Q: What does HSE06 ΔSCF on r2SCAN geometries give for molybdenum in an interstitial position (Mo_{i}) in diamond cubic Si (Fd-3m) (charge 0, atom: Si with 4 Si at 2.33 to 2.40 Å and 1 Mo at 2.43 Å, 2.4 Å from the defect) (remark: such values missed their lab check; one k-point can split like atoms by about 0.3 eV; the frozen core may make Si's shifts 10 to 20% too large)?
A: The Si 2p core-level shift (CLS) referenced to the ideal bulk crystal is 0.30 eV.

Task: estimate the ωB97X-D3(BJ) result for gaseous MoCp2(OH)⁺ (singlet, cation of: bis(cyclopentadienyl)(hydroxo)molybdenum).
Answer: shortest center-to-ligand Mo-C distance 2.268 Å, max. central atom-ligand distance d(Mo-C) 2.331 Å, d(Mo–O) 1.883 Å, Cp–Mo–Cp bond angle 140 degrees, Cp-Mo-O angle (min.) 108 degrees and maximum Cp–Mo–O angle 113 degrees

Q: What does PBE0-D3(BJ) give for the gas-phase reaction MoOF4 + SiH4 → Mo(O)HF3 + SiH3F?
A: The imaginary frequency of the transition state (absolute value) is 284 cm^-1, the length of the Si-H bond being cleaved at the first-order saddle point is 1.669 Å, the length of the Mo-F bond being cleaved at the first-order saddle point is 2.097 Å, the interatomic distance between molybdenum and hydrogen in the transition state, for the bond that forms is 1.900 Å and the interatomic distance between fluorine and silicon in the transition state, for the bond that forms is 1.848 Å.

Task: estimate the PBEsol + Landauer transport result for the Ir/C/Ir sandwich with fcc (001) leads and an C coverage of 6.8 atoms/nm² (from bottom to top, no twist between close-packed directions) (remark: the same calculation in r2SCAN missed its lab check on sharp joins of pure metals; an idealized interface).
Answer: specific resistance 0.263 fΩ m², mean electron reflectivity 34.9 % and Landauer conductance per unit area 1.328 ×10¹⁵ S/m²

Q: What does HISS + transition-state theory with a kT/h prefactor give for O vacancy near the amorphous Al2O3/amorphous InGa3Zn2O8 interface (2.6 Å into the amorphous InGa3Zn2O8 from interface 1, total charge 0, reaction: the O vacancy + H2 → 2 H on its cations) (remark: one path at one site in one model; not checked against measurements)?
A: The order of magnitude, log10(k/s⁻¹), of the forward rate with zero-point vibrational energy correction at 125 °C is -0.4, the order of magnitude, log10(k/s⁻¹), of the forward rate with zero-point vibrational energy correction at 400 °C is 5.2, the zero-point-corrected log10 of the reverse reaction rate in s⁻¹ at 125 °C is -4.4 and the zero-point-corrected log10 of the reverse reaction rate in s⁻¹ at 400 °C is 2.9.

Q: What does HISS give for the nitrogen dangling bond with two N–Si back bonds near the interface between SiO2 and Si3N4 (at a depth of 3.7 Å in amorphous Si3N4 from interface 2) (remark: one site in one model; a metastable level in HSE06; the defect moves or rebonds away from this site; the same calculation in HSE06 missed its lab check)?
A: The +2/+1 CTL referenced to the VBM of amorphous Si3N4 is 1.20 eV.

Task: estimate the RPBE//rev-vdW-DF2 result for the reaction Ru(chd)(CO)3* → Ru(chd)(CO)2* + CO* on Ru(0001) precovered with 7.5 O per nm² (1.59 nm² cell, chd: 1,3-cyclohexadiene).
Answer: reaction barrier measured from the adsorbed reactant 0.49 eV, transition-state energy relative to the gas-phase reactant 0.44 eV and TS energy shift, covered minus clean surface, gas-referenced 1.49 eV

Q: What does harmonic transition-state theory on optB88-vdW//rev-vdW-DF2 give for SiClOH(ads) → SiOH(ads) + Cl(ads) on Si-terminated tetragonal WSi2(112) (remark: the same calculation in rev-vdW-DF2 missed its lab check on barriers; a lower minimum than the products' lies just after the saddle)?
A: The log₁₀(k_−1/s⁻¹), reverse step, per site with θ = 1 for each reacting adsorbate, T = 300 °C is 8.5.

Q: What does HSE06 on r2SCAN+rVV10 geometries give for Pca2_1 ZrO2:(Al,Gd) with 3.12% Al and 3.12% Gd on the cation sublattice and 1.56% charge-compensating V_O on the O sublattice (σ = 0, Zr30AlGdO63 SQS (one configuration), lowest path found for P reversal of 32 f.u., no constraint on the path) (remark: not checked against measurements)?
A: The barrier height for polarization switching is 13.6 meV per formula unit.

Task: estimate the PBEsol ΔSCF on r2SCAN+rVV10 geometries result for a C atom (in CH3; bonded to 3 H, and to N of the surface) of reacted InMe3 (split into CH3In (on Ga and N), CH3 (on N) and CH3 (on Ga)) on clean GaN(10-10) slab (adsorption density 1.01 nm⁻²) (remark: its lab check passed, but had no case like this; other products may be lower).
Answer: C 1s binding energy (referenced to the vacuum level of the adsorbate-free surface, calibrated to one measured line) 290.69 eV

Q: What does RPBE//r2SCAN+rVV10 give for the reaction SiH2Cl* → SiH2* + Cl* (decomposition of an adsorbed fragment; the group's Cl moves to a surface Si atom that is three or more bonds from its site, and its Si atom bonds to a surface Si atom that is two bonds from its site) at the two atoms of one dimer (Si-SiH2Cl and Si-Cl) on otherwise clean Si(001)-2×1 with one C atom at the nearest like top-layer site not bonded to the site (A = 2.36 nm² per surface cell) (remark: not checked against measurements; a state with two lone dangling bonds may have a lower, spin-polarized form)?
A: The reaction energy ΔE is -0.17 eV.

Task: estimate the PBE0-D3(BJ)//ωB97X-D3(BJ) result for the gas-phase dissociative electron attachment e⁻ + MoCl3(OEt) → MoCl2(OEt) + Cl⁻ (remark: not checked against measurements).
Answer: thermochemical reaction threshold ΔE(0 K) -0.12 eV

Q: What does scalar-relativistic r2SCAN give for a pair of neutral Na and Mo atoms in vacuum (lowest-energy electronic solution found, head-on encounter, energy as E_CM) (remark: not checked against measurements)?
A: The closest-approach distance at 1 eV is 2.162 Å, the closest-approach distance at 3 eV is 1.901 Å, the closest-approach distance at 10 eV is 1.567 Å, the closest-approach distance at 30 eV is 1.267 Å, the closest-approach distance at 100 eV is 0.958 Å and the closest-approach distance at 300 eV is 0.700 Å.

Q: What does HSE06 on r2SCAN geometries give for an O atom (neighbours Ga at 1.86 Å (which has 3 O), In at 2.10 Å (5 O), In at 2.32 Å (5 O), In at 2.54 Å (6 O); 2.24 Å from the defect) at an O vacancy (charge +1; the missing O was bonded to 2 In and 1 Ga; nearest metals Ga at 1.7 Å, In at 2.0 Å, In at 2.1 Å, In at 3.1 Å and Ga at 3.2 Å) in non-crystalline In–Ga–Zn oxide with [In]:[Ga]:[Zn] = 4:2:3 (remark: not checked against measurements; a learned potential made the glass; this form is never the stable one in HSE06)?
A: The one-third of the trace of the ¹⁷O hyperfine tensor is -72.6 MHz, the principal ¹⁷O hyperfine coupling constant of smallest magnitude is -62.8 MHz, the ¹⁷O hyperfine principal value (intermediate in magnitude) is -63.5 MHz and the oxygen-17 principal hyperfine parameter A of largest magnitude is -91.5 MHz.

Q: What does r2SCAN-D4/SMD//B3LYP-D4 give for the aqueous cleavage of the Si-O bond of Si(CH3)(OCH3)(CH2OC(O)(C(CH3)(=CH2)))-OCH3 by OH⁻ (extra explicit waters: 3, etchant: 1 M, mechanism: associative) (remark: this method missed its lab check)?
A: The reactant-complex free energy at 25 °C, referenced to the free reactants is 28.2 kJ mol⁻¹, the activation free energy from the separated reactants to the first transition state (Si–O bond formation) at 25 °C is 54.0 kJ mol⁻¹, the relative Gibbs energy of the intermediate adduct (25 °C, separated reactants taken as zero) is 22.5 kJ mol⁻¹, the Gibbs energy at 25 °C of the second transition state, where the silicon–oxygen bond breaks, referenced to infinitely separated reactants is 39.2 kJ mol⁻¹ and the Gibbs free energy of the product complex relative to the separated reactants at 25 °C is -19.1 kJ mol⁻¹.

Task: estimate the r2SCAN+rVV10 result for polar orthorhombic (Pca21) HfO2 with In on 6.25% of the cation sites and Nb on 6.25% of the cation sites (stress-free, one quasi-random Hf28In2Nb2O64 cell) (remark: not checked against measurements).
Answer: calculated band-gap energy (counting any defect levels) 3.55 eV

Task: estimate the r2SCAN + defect scattering theory result for hexagonal Ti5Si3 (P63/mcm) (remark: not checked against measurements; only the initial slope, as a whole at.% may add far less).
Answer: Δρ_0 per at.% excess Ti, Ti_Si antisite-compensated, dilute limit 88.7 μΩ cm and residual resistivity increase per atomic percent of excess Si in the dilute limit, with Si self-interstitials accommodating the off-stoichiometry 76.6 μΩ cm

Task: estimate the HSE06 hybrid DFT result for the Σ17 (410)[001] symmetric tilt boundary of a diamond-cubic carbon bicrystal (remark: not checked against measurements).
Answer: grain boundary energy 4.163 J/m²

Task: estimate the scalar-relativistic LDA result for an isolated pair of neutral Si and Zr atoms (lowest electronic state found, relative to the separate atoms) (remark: not checked against measurements).
Answer: interatomic potential energy U(r) at r = 1.8 Å -0.877 eV, interatomic potential energy U(r) at r = 2 Å -3.253 eV and interatomic potential energy U(r) at r = 2.2 Å -3.972 eV

Q: What does LAK ΔSCF on r2SCAN geometries give for an O atom (neighbours Zn at 1.98 Å (which has 3 O), Zn at 1.98 Å (4 O), In at 2.09 Å (5 O), In at 2.18 Å (6 O); 2.69 Å from the defect) at an O vacancy holding two H (charge 0; as two H on metals; the missing O was bonded to 1 In and 3 Zn; nearest metals Zn at 1.9 Å, Zn at 2.1 Å, Zn at 2.3 Å, In at 2.6 Å and Zn at 3.1 Å) in non-crystalline In–Ga–Zn oxide with [In]:[Ga]:[Zn] = 1:1:4 (remark: not checked against measurements; a learned potential made the glass)?
A: The E_B(O 1s) − ⟨E_B(O 1s, defect-free film)⟩ is 0.45 eV.

Task: estimate the HSE06-D3(BJ)//r2SCAN+rVV10 result for the reaction OH* + AcOH → OAc* + H2O (AcOH = acetic acid) on amorphous Ta2O5 with 4.7 OH per nm² (1.27 nm² cell) (remark: not checked against measurements; one patch of a glass that a learned potential made; the slab has a lower form).
Answer: energy of the adsorbed products relative to the separated reactants -1.16 eV, reaction energy from the separated reactants to the separated products -0.02 eV, overall reaction energy, separated reactants to separated products (annealed surface) -0.28 eV and desorption energy of the gaseous by-product 1.14 eV

Task: estimate the r2SCAN+rVV10 result for the removal of one surface atom as AlCl(g) on Cl/Al(100) with 6.3 Cl atoms nm⁻² adsorbed on the originally clean surface (surface area of 1.27 nm² per cell) (remark: not checked against measurements; a rebuilt layer, which a real surface needn't reach; an upper bound).
Answer: lowest-energy removal cost among the sites examined, any ligands taken off the surface 2.28 eV

Q: What does LAK ΔSCF on r2SCAN geometries give for a Ga atom (with a share of the trapped electrons; neighbours O at 1.86, 1.91 and 1.93 Å; nearest metal In at 2.80 Å; 1.83 Å from the defect) at an O vacancy holding one H (charge -1; as H on metal; the missing O was bonded to 1 In, 1 Ga and 1 Zn; nearest metals In at 1.7 Å, Ga at 1.8 Å, Zn at 2.1 Å, Zn at 2.8 Å and Ga at 3.1 Å) in InGaZnO4 quenched into the amorphous state at 3 K ps⁻¹ (remark: not checked against measurements; a learned potential made the glass; metals trap two of the electrons, and in HSE06 such forms are almost never as stable as charge +1; without the cell's charged background, about 0.2 eV higher per unit of positive charge)?
A: The E_B(Ga 2p) − ⟨E_B(Ga 2p, defect-free film)⟩ is -0.37 eV.

Q: What does HSE06//r2SCAN+rVV10 give for a restructured surface of fluorine-containing amorphous Al2O3 following exchange of 5.4 oxygen atoms per nm² for 2 F apiece (surface area of 1.11 nm² per cell) (remark: a rebuilt layer, which a real surface needn't reach; one patch of a glass that a learned potential made)?
A: The surface-modification-induced change in vacuum level relative to the electrostatic potential at the slab center is -0.19 eV.